Simulation summary

Compound & Space group & Method & Computed band-gap energy [eV] \\
\hline
orthorhombic Zr$_{3}$Co & Cmcm, no. 63 & DFT-HSE06 & 0.00 \\